First-principles data

DFT-PBEsol gives Ti$_{2}$Te (C2/m, no. 12) a mass density of 6.27 g/cm³ and an electronic DOS g(E$_{F}$) of 0.78 per eV per atom.
DFT-r2SCAN gives ScFe$_{2}$B$_{2}$ (I4/mmm, no. 139) (ISPIN = 1) a mass density of 5.82 g/cm³, a cohesion energy of 5.44 eV/atom and an electronic DOS g(E$_{F}$) of 1.06 per eV per atom.
DFT-PBE gives CaIn2P2 (P63/mmc) a mass density of 4.35 g/cm³, an E$_{compound}$ − E$_{competing}$ phases of -47 meV atom⁻¹ and a cohesion energy of 3.32 eV/atom.
DFT-r2SCAN gives ScAlF$_{6}$ (Fm-3m, no. 225) a mass density of 2.78 g/cm³, an E$_{compound}$ − E$_{competing}$ phases of -2 meV atom⁻¹ and a cohesion energy of 5.68 eV/atom.
DFT-PBE predicts that CaSeO$_{3}$ (P2$_{1}$/c, no. 14) has a mass density of 3.64 g/cm³, an E$_{compound}$ − E$_{competing}$ phases of 79 meV atom⁻¹ and a cohesion energy of 4.58 eV/atom.
DFT-r2SCAN gives CaRe$_{2}$O$_{6}$ (P2$_{1}$/c, no. 14) a mass density of 7.85 g/cm³, an E$_{compound}$ − E$_{competing}$ phases of 25 meV atom⁻¹, a cohesion energy of 5.90 eV/atom and an electronic DOS g(E$_{F}$) of 0.16 per eV per atom.
DFT-r2SCAN gives ScCoSi (P6$_{3}$/mmc, no. 194) a mass density of 4.98 g/cm³, an E$_{compound}$ − E$_{competing}$ phases of 150 meV atom⁻¹, a cohesion energy of 5.11 eV/atom and an electronic DOS g(E$_{F}$) of 0.44 per eV per atom.
DFT-r2SCAN predicts that ScReSn$_{4}$ (I4/mcm, no. 140) has a mass density of 8.80 g/cm³, an E$_{compound}$ − E$_{competing}$ phases of 43 meV atom⁻¹, a cohesion energy of 4.30 eV/atom and an electronic DOS g(E$_{F}$) of 0.15 per eV per atom.